Simulation summary

diffusion of the pair of substitutional Zr and a vacancy on Ru sites along the Σ3 (112)[11̄0] symmetric tilt grain boundary in CsCl-type RuAl was studied in RPBE (remark: not checked against measurements), where its segregation energy relative to the same defect in bulk RuAl (negative = favourable) equals -1.10 eV. Within DFT (PBEsol), diffusion of the interstitial C along the coincidence interface of RuAl(110) with Ta-terminated WC-type TaN(0001) (lattices matched 6:10 by surface cells, in-plane rotation 24.7°, TaN lattice strained to fit by 1.6% and -0.5%) (remark: the same calculation in r2SCAN missed its lab check; an idealized interface) is found to have a segregation energy relative to the same defect in bulk RuAl (negative = favourable) of -1.29 eV.